Simulation summary

harmonic transition-state theory on RPBE//rev-vdW-DF2 predicts that the reaction cyclo[C(CH(CH3)2)CHCHC(CH3)(O)CHCH]* → cyclo[C(C(CH3)2)CHCHC(CH3)(O)CHCH]* + H* on Ru(10-11) has a log10 of the forward rate coefficient in s⁻¹ at 200 °C of 8.8, a log10 of the forward rate coefficient in s⁻¹ at 300 °C of 9.4, a log10 of the forward rate coefficient in s⁻¹ at 400 °C of 9.9 and a log10 of the backward rate constant in site⁻¹ s⁻¹ at 300 °C and unit coverages of 8.0.
harmonic transition-state theory on RPBE//rev-vdW-DF2 predicts that the bond scission of adsorbed CF4 that gives CF3* and F* on molybdenum (110) has a log10 of the forward rate coefficient in s⁻¹ at 200 °C of -0.9, a log10 of the forward rate coefficient in s⁻¹ at 300 °C of 1.5, a log10 of the forward rate coefficient in s⁻¹ at 400 °C of 3.2, a log10 of the backward rate constant in site⁻¹ s⁻¹ at 300 °C and unit coverages of -7.9 and a common logarithm of the reaction probability per molecule striking the surface from the gas at 300 °C of -13.9.